DFT results

Crystal & Symmetry & Theory & Remark & Highest-frequency Γ mode without LO–TO splitting [cm-1] \\
\hline
Cu8GaGe2 & #71 & PET-OMat-S (machine-learned potential) & without LO-TO splitting & 243 \\